Calculated properties

Task: estimate the HSE06 result for a nearest-neighbor Mg(In)–Hf(In) pair in bixbyite In₂O₃ in Ia3̄.
Answer: total magnetic moment in charge state +1 1 Bohr magnetons and total magnetic moment in charge state 0 0 Bohr magnetons

Task: estimate the HSE06 result for La on Al's site next to Mg on Al's site in α-Al2O3 in R-3c (remark: the host may rearrange around La_Al–Mg_Al(+1); another spin is within 0.1 eV).
Answer: total magnetic moment in charge state +1 2 Bohr magnetons

Task: estimate the HSE06 result for a nearest-neighbor Sn(Ga)–Ge(Ga) pair in β-Ga₂O₃ in C2/m.
Answer: total magnetic moment in charge state +2 0 Bohr magnetons

Task: estimate the HSE06 result for a nearest-neighbor Sr(Zr)–Ga(Zr) pair in monoclinic ZrO₂ (remark: the host may rearrange around Ga_Zr–Sr_Zr(0)).
Answer: total magnetic moment in charge state 0 1 Bohr magnetons